Computed values

Task: estimate the RPBE//rev-vdW-DF2 result for atomic Ir adsorbed on Ir(211) precovered with 7.3 CO per nm² (1.09 nm² cell) (remark: the same calculation in rev-vdW-DF2 missed its lab check on clean surfaces; the layer has a lower arrangement that the search missed).
Answer: formation energy with respect to Ir(s) 0.92 eV and change in adsorbate binding energy from the clean surface (positive = weakened, negative = strengthened) 0.45 eV

Q: What does optB88-vdW//rev-vdW-DF2 give for Ru(CH3NC(CH3)NCH2)(Me-amd) adsorbed on Ru(0001) (Me-amd: N,N'-dimethylacetamidinate) (remark: the same calculation in rev-vdW-DF2 missed its lab check)?
A: The E_f (vs. Ru(s), CH4(g), NH3(g), H2(g)) is 6.58 eV.

Q: What does rev-vdW-DF2 give for Co(CH3C(O)CHC(CH2)O)(acac) adsorbed on Co(0001) (acac: acetylacetonate) (remark: this method missed its lab check)?
A: The E_f (vs. Co(s), CH4(g), H2O(g), H2(g)) is 8.98 eV.

Task: estimate the optB88-vdW//rev-vdW-DF2 result for surface-bound Ta(CH3O)4 on aluminum-terminated Al3Ta(110) (remark: the same calculation in rev-vdW-DF2 missed its lab check).
Answer: E_f (vs. Ta(s), CH4(g), H2O(g), H2(g)) -1.65 eV

Q: What does rev-vdW-DF2 give for NH2NH adsorbed on (110)-oriented molybdenum after prior adsorption of 2.3 C₅H₅ groups per nm² (cell cross-section 1.75 nm^2) (remark: this method missed its lab check on clean surfaces)?
A: The reaction energy of formation from gaseous NH3 and gaseous H2 is -0.12 eV.

Task: estimate the RPBE//rev-vdW-DF2 result for Rh(Me-amd)(CO) adsorbed on Si-terminated MnP-type RhSi(011) (axes b < a < c) (Me-amd: N,N'-dimethylacetamidinate) (remark: the same calculation in rev-vdW-DF2 missed its lab check).
Answer: ΔE_form, energy zero set by solid Rh and CH4, NH3, H2O and H2 gases 6.18 eV

Task: estimate the r2SCAN+rVV10//rev-vdW-DF2 result for CH2C(CH2)NH adsorbed at the Ni-terminated (100) face of δ-Ni2Si, with axes b < a < c (remark: the same calculation in rev-vdW-DF2 missed its lab check).
Answer: ΔEf (vs. CH4(g), NH3(g), H2(g)) 2.91 eV

Q: What does optB88-vdW//rev-vdW-DF2 give for Ta(CH3O)3(NH2)(ads) on nitrogen-terminated ε-TaN(10-11) (remark: the same calculation in rev-vdW-DF2 missed its lab check)?
A: The ΔE_form, energy zero set by solid Ta and CH4, H2O, NH3 and H2 gases is -4.07 eV.

Q: What does optB88-vdW//rev-vdW-DF2 give for CH3CH(CH)CH3 adsorbed on Al-terminated γ-TiAl(110) (remark: the same calculation in rev-vdW-DF2 missed its lab check)?
A: The reaction energy of formation from gaseous CH4 and gaseous H2 is 2.43 eV.

Q: What does DD-PBE0 give for substitutional N at the O site in a-InGaZnO with In:Ga:Zn = 2:1:2 (O site originally coordinated by Zn (1.96 Å) and three In (2.10, 2.18, 2.33 Å), EF at the CBM, referenced to ½N2 and ½O2) (remark: a learned potential made the glass; not checked against measurements, and a related check on crystals missed; one site in one model; may include the glass's own relaxation; includes a lasting rearrangement of the glass)?
A: The E_form, charge state +1 is 5.23 eV.

Q: What does DFT-HSE06 give for V_O filled by one H in amorphous InGaZnO4 (cooling rate = 270 K/ps) (mean over 3 sites with 2 In + 1 Ga + 1 Zn around the site, Fermi level at the conduction band minimum, against ½O2 and ½H2) (remark: a learned potential made the glass; not checked against measurements; some of its traps are shallow in r2SCAN, and may ionise in a larger cell)?
A: The E_form, charge state -1 is 4.64 eV.

Q: What does HISS give for N-doped amorphous Ga-Zn-O (one N_O, Ga:Zn = 1:5) (Fermi level at the conduction band edge, reference states ½N2 and ½O2, oxygen site with original nearest neighbors Ga (1.80 Å) and Zn (1.89, 1.98 Å)) (remark: a learned potential made the glass; not checked against measurements, and a related check on crystals missed; one site in one model)?
A: The E_form, charge state +1 is 6.57 eV and the E_form, charge state -1 is 4.26 eV.

Task: estimate the DD-PBE0 result for N on O's site in amorphous In-Ga-Zn oxide (In:Ga:Zn = 3:2:1) (at an O site originally bonded to Ga at 1.88 Å, Zn at 1.98 Å, In at 2.36 Å, In at 2.58 Å, Fermi level at the conduction band minimum, against ½N2 and ½O2) (remark: a learned potential made the glass; not checked against measurements, and a related check on crystals missed; a single hole may be bound too weakly; one site in one model).
Answer: E_form, charge state 0 4.41 eV

Task: estimate the DFT-HSE06 result for F interstitial in amorphous In-Ga-Zn-O (In:Ga:Zn = 1:3:6) (site-averaged, EF at the CBM, relative to ½F2) (remark: a learned potential made the glass; not checked against measurements).
Answer: E_form, charge state -1 -3.43 eV

Q: What does DD-PBE0 give for an O vacancy holding two H in amorphous In-Ga-Zn oxide (In:Ga:Zn = 2:1:1) (mean over sites, Fermi level at the conduction band minimum, against ½O2 and ½H2) (remark: a learned potential made the glass; not checked against measurements)?
A: The E_form, charge state +2 is 3.41 eV and the E_form, charge state 0 is 3.96 eV.

Task: estimate the HSE06 (relaxed in HSE06) result for O interstitial in amorphous In-Ga-Zn-O (In:Ga:Zn = 2:3:1) (site relaxing to a peroxide at q = 0, d(O–Ga) = 1.93, 1.96 Å on the first O and 2.00, 2.07 Å on the second, EF = E_CBM, μ_O = ½E(O2)) (remark: a learned potential made the glass; not checked against measurements, and a related check on crystals missed; one site in one model; includes a lasting rearrangement of the glass).
Answer: E_form, charge state -1 0.68 eV and E_form, charge state -2 -0.75 eV